Task: estimate the r²SCAN result for Nb on Ge's site in rutile GeO2 [P42/mnm].
Answer: net atomic charge of Nb from Bader analysis, defect charge state +1 2.96 e